Simulation summary

compound, method, remark, result
Sn lattice diffusion in face-centred cubic Rh, r2SCAN, this method missed its lab check, activation energy including any defect formation 3.42 eV
S diffusion along the Σ7 (21-30)[0001] symmetric tilt grain boundary in hcp Ru, r2SCAN, this method missed its lab check, activation energy including any defect formation (along [0001]) 1.24 eV
grain-boundary diffusion of In along the Σ11 (113)[1-10] symmetric tilt boundary of fcc Ir, RPBE, the same calculation in r2SCAN missed its lab check, "activation energy including any defect formation (along [1-10]) 2.55 eV; activation energy including any defect formation (along [33-2]) 3.38 eV; activation energy in the easiest direction minus the bulk's -1.12 eV; activation energy in the easiest direction minus the bulk's, plus the segregation energy -1.58 eV"